Computed values

Si vacancy near the interface of coherently strained Si₀.₅Ge₀.₅ on a Si(001) substrate, d = 2.0 Å into Si from interface 1, 4 bonded Si neighbours
functional: HISS
remark: one site in one model; a metastable level in HSE06; a nearby site is lower; a lower state of another sort isn't counted; the same calculation in HSE06 missed its lab check
defect transition level (0/-1) above EV of Si₀.₅Ge₀.₅: 0.36 eV
defect transition level (-1/-2) above EV of Si₀.₅Ge₀.₅: 0.52 eV

interstitial hydrogen near the interface of SiO₂ with Si₀.₅Ge₀.₅(001) pseudomorphically strained to Si, 1.8 Å inside a-SiO₂ from interface 1, Si coordination number 1 (q = +1) and 1 (q = -1)
functional: DFT (r2SCAN)
remark: one site in one model; one charge is only metastable; the same calculation in HSE06 missed its lab check
defect transition level (+1/0) above EV of Si₀.₅Ge₀.₅: -0.37 eV

H interstitial near the interface between HfO₂/SiO₂ and Si₀.₅Ge₀.₅(001) strained to Si, 6.7 Å into the Si0.5Ge0.5 from interface 1, the upper (001) face of Si0.5Ge0.5 against SiO2, bonded to 1 Ge + 1 Si at charge +1, bonded to 1 Si at charge -1
functional: DFT (r2SCAN)
remark: one site in one model; a metastable level in HSE06; includes a wider rearrangement of the stack; its depth differs with its charge; the same calculation in HSE06 missed its lab check
defect transition level (+1/0) above EV of Si₀.₅Ge₀.₅: 0.29 eV